First-principles data

Q: What does MACE-MPA-0 (machine-learned potential) give for GeSiCSn (P3m1)?
A: The softest optical mode frequency at q = 0 (negative if unstable) is 81.94 cm⁻¹.